We ran DFT-PBEsol on B2 FeRh (Pm-3m) and found that its magnetic moment per atom is 2.1 μ_B/atom. Experimentally, FeRh (Pm-3m) has a saturation moment per atom of 1.85 μB (CsCl-type, polycrystal, 52.0 at.% Rh; high-temperature ferromagnetic phase, extrapolated to 0 K, magnetization).

We ran LAK on Fe2CoMn (R-3m) and found that its magnetic moment per atom is 2.5 μ_B/atom.